Computed values

According to HSE06+D3(BJ), BiP3S2Te4 in R3m has an E$_{f}$ of 0.07 eV/atom.
According to r²SCAN, Ti$_{3}$Os in #71 has an E$_{f}$ of -0.45 eV/atom.
At the rVV10 level, PbB2SO2F2 in Cm shows an E$_{f}$ of -2.09 eV/atom.
According to HSE, beta-Y2Si2O7 in C2/m has an E$_{f}$ of -3.44 eV/atom.
At the vdW-DF level, SrCa2LaIr in P4/mmm shows an E$_{f}$ of -0.36 eV/atom.
According to GGA-PBEsol, YNiCu in #187 has an E$_{f}$ of -0.28 eV/atom.
At the GGA-PBEsol level, Ti2MoCu6 in P6/mmm shows an E$_{f}$ of -0.05 eV/atom.
At the LDA level, RbCdClBr$_{2}$ in #11 (remark: doubtful: it includes the strain energy of another functional's geometry) shows an E$_{f}$ of -1.50 eV/atom.
At the LAK level, Mg$_{2}$Sc$_{6}$C in #225 (remark: doubtful: it includes the strain energy of another functional's geometry) shows an E$_{f}$ of -0.24 eV/atom.
At the GGA-PBEsol level, TiMo$_{2}$Ga$_{9}$ in #69 shows an E$_{f}$ of -0.25 eV/atom.
According to r²SCAN+rVV10, Sc$_{5}$SbBi$_{4}$ in #71 has an E$_{f}$ of -0.93 eV/atom.
According to GGA-PBEsol, Cs$_{2}$Ba$_{2}$AsSb in #99 has an E$_{f}$ of -0.76 eV/atom.
According to r²SCAN, RbNaLiSb in #160 has an E$_{f}$ of -0.59 eV/atom.
At the PET-OMat-S+D3(BJ) (machine-learned potential) level, AgGaP$_{2}$Se$_{6}$ in #5 shows an E$_{f}$ of -0.20 eV/atom.
According to r²SCAN, Sr$_{2}$AgSb in #166 has an E$_{f}$ of -0.81 eV/atom.
According to LDA, K2PtP2 in Cmcm has an E$_{f}$ of -0.55 eV/atom.
According to GGA-PBEsol, HfVCN in P-6m2 has an E$_{f}$ of -1.00 eV/atom.
According to LDA, YAuSTe in #166 has an E$_{f}$ of -1.12 eV/atom.
According to PET-OMat-S (machine-learned potential), GeB2Se4 in I422 has an E$_{f}$ of -0.06 eV/atom.
According to r²SCAN, CsRb2KI4 in Cmmm has an E$_{f}$ of -1.85 eV/atom.
According to PET-MAD-S 1.6 (machine-learned potential), B82-Zr$_{2}$Al in #194 has an E$_{f}$ of -0.40 eV/atom.
At the r²SCAN level, CsNaNb2O6 in Pm shows an E$_{f}$ of -2.67 eV/atom.
According to rev-vdW-DF2, LaYCu$_{2}$O$_{4}$ in #164 (superlattice period 1 + 1) (remark: doubtful: it includes the strain energy of another functional's geometry) has an E$_{f}$ of -2.50 eV/atom.
According to PET-OMat-S (machine-learned potential), Sc$_{4}$Al$_{3}$ in #191 has an E$_{f}$ of -0.31 eV/atom.
At the HSE level, alpha-PbF2 in Pnma (remark: doubtful: it includes the strain energy of another functional's geometry) shows an E$_{f}$ of -2.40 eV/atom. In the lab, it shows a formation enthalpy of -664 kJ/mol (orthorhombic).
According to HSE, LaTiPd$_{2}$ in #123 (remark: doubtful: it includes the strain energy of another functional's geometry) has an E$_{f}$ of -0.68 eV/atom.
At the LDA level, TiMoSi$_{3}$C$_{5}$ in #156 shows an E$_{f}$ of 0.06 eV/atom.
According to GGA-PBEsol, Nb$_{4}$Ir$_{4}$Ga$_{2}$BiSb in #82 has an E$_{f}$ of -0.44 eV/atom.
According to LDA, InAlSe$_{2}$ in #2 has an E$_{f}$ of -0.65 eV/atom.
According to LDA, Mo$_{3}$Ta$_{2}$NbC$_{6}$ in #164 (remark: doubtful: it includes the strain energy of another functional's geometry) has an E$_{f}$ of -0.28 eV/atom.
At the r²SCAN+D3(BJ)-ATM level, CsInRuH$_{6}$ in #149 shows an E$_{f}$ of -0.20 eV/atom.
According to r²SCAN+D4, SiSe2F5 in C2/m (remark: doubtful: it includes the strain energy of another functional's geometry) has an E$_{f}$ of -2.34 eV/atom.